HfO$_{2}$($\bar{1}$11) (monoclinic, clean surface), band of the symmetric N-C stretch of CH3 bonded to N (mixed with the Si-O stretch of O bonded to two Hf and Si; the higher in wavenumber of 2 such; one mode per cell) at the reacting site after the step SiMe2(NMe2)2 → SiMe2(NMe2)* + NMe2*, 1.3 nm² cell; PBEsol (remark: not checked against measurements; the product may have lower forms); infrared intensity (per cell, field normal to the surface): 63 km/mol
amorphous InGaZnO$_{4}$ surface carrying 6.9 × 10¹⁴ OH/cm², band of the symmetric Mo-O stretch of O bonded to Ga and Mo (mixed with the Ga-O stretch of O bonded to Ga and Mo; one mode per cell) at the reacting site after the step O-H* + O-MoO2Cl* → (O)2MoO2* + HCl (earlier: MoO2Cl2 binds at O-H and loses Cl as HCl), 1.2 nm² cell; rev-vdW-DF2 (remark: not checked against measurements; one small patch, and a learned potential made the glass; the product may have lower forms); infrared intensity (per cell, field normal to the surface): 18 km/mol
α-cristobalite SiO$_{2}$(101) slab bearing 4.9 single silanols (≡Si-OH) per square nanometer of surface, band of the bend of OH bonded to Si (mixed with the Si-O stretch of OH bonded to Si; motion of the slab's own bonds; the higher in wavenumber of 2 such; 2 modes per cell) at the reacting site before the step O-SiMe3* + MoO2Cl2 → O-MoO2Cl* + SiMe3Cl (earlier: SiMe3(NMe2) binds at O-H and loses NMe2 as HNMe2), 1.6 nm² cell; rev-vdW-DF2 (remark: not checked against measurements); infrared intensity (per cell, field normal to the surface): 14 km/mol
bare Ru(0001), band of the Si-F stretch of F bonded to Ru and Si (mixed with the Si-F stretch of F bonded to Si; one mode per cell) at the reacting site before the step F* + SiF3* → SiF4 (earlier: SiF4 dissociates at its bond to F), 1.0 nm² cell; r²SCAN+rVV10 (remark: not checked against measurements); infrared intensity (per cell, field normal to the surface): 24 km/mol
clean 2×1-reconstructed Si(001) surface, band of the rock of SiH3 bonded to C (mixed with the bend of SiH bonded to C and two Si; the higher in wavenumber of 2 such; one mode per cell) at the reacting site after the step SiH4(g) → SiH3* + H* (at the two atoms of one dimer (bare Si and bare C)), 2.4 nm² cell; rev-vdW-DF2 (remark: not checked against measurements; another conformer than in r2SCAN+rVV10; the product may have lower forms); infrared intensity (per cell, field normal to the surface): 2.0 km/mol
(0001)-oriented β-Si$_{3}$N$_{4}$ with 6.0 NH$_{2}$ and 6.0 NH surface species per nm², band of the skeletal bend at C bonded to three C and Hf (mixed with the skeletal bend at CH bonded to two C and Hf; the lower in wavenumber of 2 such; 4 modes per cell) at the reacting site after the step N-H* + Hf(MeCp)2Me(OMe) → N-Hf(MeCp)2(OMe)* + CH4, 1.5 nm² cell; r²SCAN+rVV10 (remark: not checked against measurements; the product may have lower forms; less sure, as it couples to atoms that were held); infrared intensity (per cell, field normal to the surface): 2.6 km/mol